Simulation summary

PtRuPd2Ni2Si3 (Amm2) | PBEsol | average DOS within approximately ±0.4 eV of the Fermi level: 0.461 states/eV per atom | energy relative to the composition-weighted average of PtPd3Ni2Si3 and PtRu3Ni2Si3 in their Amm2 forms: 20.87 meV/atom
Zr2Fe3Ga (P6_3/mmc) | r2SCAN | average DOS within approximately ±0.4 eV of the Fermi level: 0.616 states/eV per atom | electron spin polarization in an energy window around E_F: -9.92 % | highest spin moment of any atom: 2.037 Bohr magnetons
C15 ScFe2 | PBEsol | average DOS within approximately ±0.4 eV of the Fermi level: 0.829 states/eV per atom | electron spin polarization in an energy window around E_F: 4.62 % | highest spin moment of any atom: 1.565 Bohr magnetons
TiCr3Fe4S8 (P-3m1) | RPBE (remark: not the ground state; doubtful) | average DOS within approximately ±0.4 eV of the Fermi level: 0.673 states/eV per atom | highest spin moment of any atom: 2.994 Bohr magnetons
HfTa3C4 (Pm-3m), N incorporated on the C sublattice (N_C) (next to 2 Hf and 4 Ta), 1/16 substitution | PBE | average DOS within approximately ±0.4 eV of the Fermi level: 0.317 states/eV per atom
FeTeS (P2_1/c) | BLYP (remark: doubtful) | average DOS within approximately ±0.4 eV of the Fermi level: 0.516 states/eV per atom
Ni6TlAlN2 (P4/mmm), Zn incorporated on the Ni sublattice (Zn_Ni) (12-fold site), doped with 16.7% zinc | PW91 | average DOS within approximately ±0.4 eV of the Fermi level: 0.589 states/eV per atom
CsAgF3 (I4/mcm) | BLYP | average DOS within approximately ±0.4 eV of the Fermi level: 0.254 states/eV per atom
ThTiB4 (Cmmm) | PBEsol | average DOS within approximately ±0.4 eV of the Fermi level: 0.333 states/eV per atom
rock-salt YSb (Fm-3m), Se substituting for Sb, 1 in 16 | PBEsol | average DOS within approximately ±0.4 eV of the Fermi level: 0.179 states/eV per atom
SnSi7C6Ge2 (Pm), P substituting for Si (site 4 of 7), 1 in 14 | PBEsol | average DOS within approximately ±0.4 eV of the Fermi level: 0.133 states/eV per atom
CrFeB4 (P-6m2), neutral B-site vacancy (V_B) (site 1 of 2), 24-atom host supercell | PBEsol | average DOS within approximately ±0.4 eV of the Fermi level: 0.527 states/eV per atom | electron spin polarization in an energy window around E_F: -1.90 % | highest spin moment of any atom: 0.528 Bohr magnetons
MoVS4 (P-3m1) | PBE+D3(BJ) | average DOS within approximately ±0.4 eV of the Fermi level: 0.277 states/eV per atom | electron spin polarization in an energy window around E_F: -18.00 % | highest spin moment of any atom: 0.625 Bohr magnetons
dititanium carbide (Fd-3m), B incorporated on the C sublattice (B_C), doped with 25% boron | RPBE | average DOS within approximately ±0.4 eV of the Fermi level: 0.630 states/eV per atom
Mg2Cd3In3 (P1) | r2SCAN | average DOS within approximately ±0.4 eV of the Fermi level: 0.341 states/eV per atom
CaMgHf2P4 (P4/mmm) | PBE (remark: doubtful) | average DOS within approximately ±0.4 eV of the Fermi level: 0.242 states/eV per atom